Calculated properties

compound & system & theory & remark & result \\
\hline
TiF4 adsorbed on Ru(0001), with a full layer of H in fcc hollows & coverage 0.99 per nm², intact & rev-vdW-DF2 & not checked against measurements & E_ads (negative for stable adsorption) -0.22 eV \\
gaseous Ta(OH)2 & - & PBE0-D3(BJ) & a ground state's spin is unsure & energy of the quartet relative to the doublet -8.7 kJ/mol \\
zinc blende GaN with As on 8.33% of the anion sites & stress-free, Ga48N44As4 cell & DFT-r2SCAN & not checked against measurements & lattice parameter a 4.591 Å \\
wurtzite zinc(II) oxide & oxygen divacancy (VO–VO), net spin 1 μB at charge +1 and 0 μB at charge 0 & HISS & one charge is never the lowest (negative U); the pair isn't bound at some charges; such values missed their lab check & lattice relaxation energy in charge state +1, starting from the relaxed structure of charge state 0 1.05 eV; Huang–Rhys factor in charge state +1, starting from the geometry of charge state 0 57; effective phonon energy ħΩ in charge state +1, along the +1/0 configuration coordinate 15 meV; lattice relaxation energy in charge state 0, starting from the relaxed structure of charge state +1 1.13 eV; Huang–Rhys factor in charge state 0, starting from the geometry of charge state +1 51; effective phonon energy ħΩ in charge state 0, along the +1/0 configuration coordinate 19 meV \\